## gallium-doped AlN, hexagonal BN-like polymorph with planarity enforced, 8.33% cation-site doping, relaxed lattice parameters and positions (zero stress), one Al44Ga4N48 SQS, no configurational averaging
r²SCAN+rVV10 results
lattice constant a: 3.291 Å
lattice constant c: 4.176 Å

## copper (Cu) (Fm-3m), at a constant hydrostatic tensile stress of 2 GPa
RPBE results
lattice constant a: 3.694 Å
experiment: Cu (fcc, Fm-3m) at ambient pressure: a = 3.61 Å (298 K)

## sodium- and indium-codoped wurtzite ZnO, with 8.33% and 8.33% of cation sites occupied, respectively, relaxed lattice parameters and positions (zero stress), one Zn40Na4In4O48 SQS, no configurational averaging
DFT-r2SCAN results
remark: not checked against measurements
lattice constant a: 3.298 Å
lattice constant c: 5.239 Å

## layered hexagonal (held flat) Al0.75Sc0.25N with Mg on 12.5% of the cation sites and compensating vacancies on 4.17% of the N sites, stress-free, one quasi-random Al30Sc12Mg6N46 cell
r²SCAN+rVV10 results
remark: not checked against measurements
lattice constant a: 3.433 Å
lattice constant c: 4.274 Å